Q: What does r2SCAN give for TaMo$_{6}$ (R-3)?
A: The colour CIELAB (L*) is 81, the colour CIELAB (a*) is 1, the colour CIELAB (b*) is -1 and the colour CIELAB (C*) is 2.

Q: What does r2SCAN give for Ca$_{5}$Cu$_{2}$Au (I4/mcm)?
A: The colour CIELAB (L*) is 86, the colour CIELAB (a*) is 0.00, the colour CIELAB (b*) is 5 and the colour CIELAB (C*) is 5.